1. B6N3As2P [Cm]: GGA-PBEsol (remark: doubtful: the cell and its end members may not have kept one structure) enthalpy of mixing ΔH_mix from the Cm end members B2NP and B2NAs -9.499 meV/atom
2. B4N2AsP [P1]: PET-OMAD-S (machine-learned potential) (remark: doubtful: it includes the strain energy of another functional's geometry) enthalpy of mixing ΔH_mix from the Cm end members B2NP and B2NAs 5.850 meV/atom